DFT results

PET-MAD-S 1.6 (machine-learned potential) gives F4 H1 Na5 in C2/m a bulk modulus B_0 of 43 GPa.
SevenNet-0 (machine-learned potential) gives Co4 Fe1 Ni3 in Pmm2 a bulk modulus B_0 of 148 GPa.
PET-OMat-S (machine-learned potential) predicts that Al4 Cu1 Pt2 in I4/mmm has a bulk modulus B_0 of 115 GPa.
PET-OMat-S (machine-learned potential) predicts that Al7 Ni1 Rh2 Ru4 in C2/m has a bulk modulus B_0 of 190 GPa.
N12 gives CdMg3S3Te in R3m a bulk modulus B_0 of 52 GPa.
PBEsol predicts that InGa3Al3Sb7 in R3m has a bulk modulus B_0 of 51 GPa.
PET-OMAD-S (machine-learned potential) predicts that ordered GaAs0.75Sb0.25 in P-4m2 has a bulk modulus B_0 of 58 GPa.
PET-OMAD-S (machine-learned potential) gives Al3 N7 Sc4 in R3m a bulk modulus B_0 of 222 GPa.
SG4 predicts that Be2 Hg1 Te3 in Imm2 has a bulk modulus B_0 of 54 GPa.
PET-OMat-S (machine-learned potential) gives Mo1 Pd1 Pt1 in Cmmm a bulk modulus B_0 of 210 GPa.
PET-OMAD-S+D3(BJ) (machine-learned potential) predicts that In1 Sc1 Se3 in R3m (in the YInSe3 lattice) has a bulk modulus B_0 of 22 GPa.
r²SCAN predicts that Lu2 Pd3 Si4 Zn1 in P-4m2 has a bulk modulus B_0 of 137 GPa.